Calculated properties

AgAuF3 in P21/c, 197Au Mössbauer spectrum / DFT-r2SCAN / quadrupole splitting (QS) at the Au site -0.85 mm/s / electric field gradient Vzz at Au -7.45 ×10²¹ V/m² / ηQ(Au) 0.66
CdCuGaS₃ in #8, Hᵢ defect / DFT-HSE06 / (+/-) level relative to the valence band maximum 1.08 eV / (+/-) level's depth below the conduction band minimum 0.33 eV
AuI₂O₂Rb₇ in #44, 197Au nuclear gamma resonance (NGR) spectrum / r²SCAN+rVV10 / quadrupole splitting (QS) at the Au site -0.19 mm/s / electric field gradient Vzz at Au -1.60 ×10²¹ V/m² / ηQ(Au) 0.88
N₃ScY₂ in #164, Sc_Y defect, in the growth that favours it most / r²SCAN with HSE06 band edges / ΔEf(q = 0) with the Fermi energy at the VBM 0.23 eV
FPb₃Sr₅ in #140 / DFT-r2SCAN / total spin magnetic moment with spin-orbit coupling 0.31 μB per formula unit
MoNaO₅P in #15 / r²SCAN+U shifted to the HSE06 gap / n∞ 2.91 / index of refraction n for 589 nm light 1.32
m-hafnium oxide, (Nb_Hf–Oᵢ) defect complex / DFT-HSE06 / (3+/2+) level relative to the valence band maximum 0.72 eV / (3+/2+) level's depth below the conduction band minimum 5.01 eV / (-/2-) level relative to the valence band maximum 4.25 eV / (-/2-) level's depth below the conduction band minimum 1.47 eV
TaMo2Fe9 in R-3m / r²SCAN + SOC / orbital moment μL of Ta for spins parallel to the c axis -0.028 μB / Ta orbital moment for magnetization along the a axis 0.005 μB / Mo orbital moment for magnetization along the a axis 0.006 μB
LaScO₃(010) covered by Bi(0001) / r²SCAN+rVV10 / vertical distance across the interface 2.50 Å
CsMnN₂ in #64 / r²SCAN + SOC / magnetocrystalline anisotropy energy per unit volume 0.056 MJ/m³ / MCA energy 0.026 meV per magnetic atom
AlIrO₆Pt in #163 / DFT-r2SCAN / electric field gradient Vzz at Ir 16.9 ×10²¹ V/m² / ηQ(Ir) 0.00
Al₅C₃N in #186, B_C defect, site 2a at 0 0 0.35, in the growth that favours it most / r²SCAN with HSE06 band edges / formation energy for EF in the middle of the band gap 0.13 eV